amorphous phase of InGaZnO4 (3 K/ps quench), O atom (bonded to 1 In, 1 Ga and 2 Zn; 3.60 Å from the defect) at an O vacancy (charge +2; the missing O was bonded to 1 In and 2 Ga; nearest metals Ga at 2.2 Å, In at 2.5 Å, Ga at 2.7 Å, Ga at 3.2 Å and In at 3.7 Å) | HSE06 on r2SCAN geometries (remark: such values missed their lab check; a learned potential made the glass; includes a lasting rearrangement of the glass) | ¹⁷O quadrupole coupling constant (C_Q): -3.16 MHz